Simulation summary

compound; symmetry; system; theory; remark; classical capture barrier from the configuration-coordinate curves (electron capture at charge 0) [eV]
monoclinic HfO2; P21/c, no. 14; Sr_Hf-H_i complex, total magnetization (μB): 1 for q = 0, 0 for q = -1; r2SCAN meta-GGA; "one charge is never the lowest (negative U); such barriers missed their lab check, and real ones can be far lower"; 1.11